Simulation summary

crystal	symmetry	system	functional	result
BiLa3O7	Cmcm	free carriers (electrons)	HSE06+SOC	absolute Seebeck coefficient S(T = 300 K) at doping level N = 1e+18 cm⁻³ -454 μV/K; absolute Seebeck coefficient S(T = 300 K) at doping level N = 1e+19 cm⁻³ -260 μV/K; absolute Seebeck coefficient S(T = 300 K) at doping level N = 1e+20 cm⁻³ -98 μV/K; absolute Seebeck coefficient S(T = 300 K) at doping level N = 1e+21 cm⁻³ -27 μV/K
KMgN2H3	Pnma	free carriers (electrons)	r²SCAN+SOC	absolute Seebeck coefficient S(T = 300 K) at doping level N = 1e+18 cm⁻³ -383 μV/K; absolute Seebeck coefficient S(T = 300 K) at doping level N = 1e+19 cm⁻³ -194 μV/K; absolute Seebeck coefficient S(T = 300 K) at doping level N = 1e+20 cm⁻³ -60 μV/K
PdHg2Tl2Cl8	C2/m	free carriers (electrons)	r²SCAN+SOC	absolute Seebeck coefficient S(T = 300 K) at doping level N = 1e+18 cm⁻³ -701 μV/K; absolute Seebeck coefficient S(T = 300 K) at doping level N = 1e+19 cm⁻³ -503 μV/K; absolute Seebeck coefficient S(T = 300 K) at doping level N = 1e+20 cm⁻³ -303 μV/K; absolute Seebeck coefficient S(T = 300 K) at doping level N = 1e+21 cm⁻³ -91 μV/K
Ca5Te4S	Immm	free carriers (electrons)	r²SCAN+SOC	absolute Seebeck coefficient S(T = 300 K) at doping level N = 1e+18 cm⁻³ -493 μV/K; absolute Seebeck coefficient S(T = 300 K) at doping level N = 1e+19 cm⁻³ -297 μV/K; absolute Seebeck coefficient S(T = 300 K) at doping level N = 1e+20 cm⁻³ -119 μV/K; absolute Seebeck coefficient S(T = 300 K) at doping level N = 1e+21 cm⁻³ -33 μV/K